Calculated properties

When MgCdCu₂ [Fm3̄m] is calculated with GGA-PBEsol, the Poisson's ratio ν_H in the Hill approximation is 0.339.
When Nb₃AlC [Pm3̄m] is calculated with N12, the Poisson's ratio ν_H in the Hill approximation is 0.395, the longitudinal sound speed in the polycrystalline material is 5.812 km/s, the v_t (polycrystal) is 2.426 km/s and the Debye temperature from elastic constants is 328.4 K.
When TiPd₇ [Fm3̄m] is calculated with HSE, the Poisson's ratio ν_H in the Hill approximation is 0.341, the longitudinal sound speed in the polycrystalline material is 4.955 km/s, the v_t (polycrystal) is 2.435 km/s and the Debye temperature from elastic constants is 331.2 K.
We ran LDA on TiRhBi [F-43m] and found that its Poisson's ratio ν_H in the Hill approximation is 0.360, its longitudinal sound speed in the polycrystalline material is 4.526 km/s, its v_t (polycrystal) is 2.115 km/s and its Debye temperature from elastic constants is 264.1 K.
We ran GGA-PBEsol on diamond-cubic Ge [Fd-3m] and found that its Poisson's ratio ν_H in the Hill approximation is 0.213, its theoretical Vickers hardness (H_v, empirical model) is 7.246 GPa, its longitudinal sound speed in the polycrystalline material is 4.988 km/s, its v_t (polycrystal) is 3.013 km/s and its Debye temperature from elastic constants is 349.6 K. Experiment gives Ge (Fd-3m) a Poisson's ratio of 0.27 (diamond, 300 K), a microindentation hardness of 7.85 GPa (single crystal), a longitudinal speed of sound of 5400 m/s, or 5.4 km/s (low frequency), a transverse speed of sound of 3.1 km/s (293 K) and a Debye temperature of 360 K (diamond, mean value).
We ran GGA-PBEsol on HfNbV₄ [F4̄3m] and found that its Poisson's ratio ν_H in the Hill approximation is 0.456, its longitudinal sound speed in the polycrystalline material is 4.793 km/s, its v_t (polycrystal) is 1.371 km/s and its Debye temperature from elastic constants is 188.0 K.
When Cu7Ag [Fm-3m] is calculated with GGA-PBEsol, the Poisson's ratio ν_H in the Hill approximation is 0.333, the longitudinal sound speed in the polycrystalline material is 5.008 km/s, the v_t (polycrystal) is 2.506 km/s and the Debye temperature from elastic constants is 364.9 K.
We ran HSE on Pt6CuSb [Fm-3m] and found that its Poisson's ratio ν_H in the Hill approximation is 0.386, its longitudinal sound speed in the polycrystalline material is 4.092 km/s, its v_t (polycrystal) is 1.766 km/s and its Debye temperature from elastic constants is 238.9 K.
We ran PET-MAD-S 1.6 (machine-learned potential) on Fr2LuAgI6 [Fm-3m] and found that its Poisson's ratio ν_H in the Hill approximation is 0.301, its longitudinal sound speed in the polycrystalline material is 2.244 km/s, its v_t (polycrystal) is 1.198 km/s and its Debye temperature from elastic constants is 113.2 K.
When MgInZn₂ [Cmmm] is calculated with GGA-PBEsol, the Poisson's ratio ν_H in the Hill approximation is 0.365, the longitudinal sound speed in the polycrystalline material is 3.616 km/s, the v_t (polycrystal) is 1.667 km/s and the Debye temperature from elastic constants is 211.0 K.